First-principles data

NbZrGe2Sb2 (No. 99) by r2SCAN → ε′(633 nm) 21, ε″(633 nm) 20
MgCuZn (P-4m2) by r2SCAN → ε′(633 nm) -19, ε″(633 nm) 17
FeMnTiSi (No. 216) by r2SCAN → ε′(633 nm) 24, ε″(633 nm) 27
Al2FeMn (No. 139) by r2SCAN → ε′(633 nm) 2.5, ε″(633 nm) 22
Au8Pt4Y (No. 139) by r2SCAN → ε′(633 nm) -3.4, ε″(633 nm) 20
Cu2LaCa (No. 11) by r2SCAN → ε′(633 nm) -8.1, ε″(633 nm) 13
V2CSe2 (R-3m) by r2SCAN+rVV10 → ε′(633 nm) 12, ε″(633 nm) 16
Hg (P6/mmm) by r2SCAN → ε′(633 nm) 9.5, ε″(633 nm) 25
GaNbTa2 (No. 123) by r2SCAN → ε′(633 nm) 0.57, ε″(633 nm) 32
Ga2Ag5Ca (No. 71) by r2SCAN → ε′(633 nm) -17, ε″(633 nm) 12
buckhornite (AuBiPb2Te2S3) by r2SCAN+rVV10 → ε′(633 nm) 15, ε″(633 nm) 8.0
Zn6CuPt5 (No. 10) by r2SCAN → ε′(633 nm) -6.8, ε″(633 nm) 14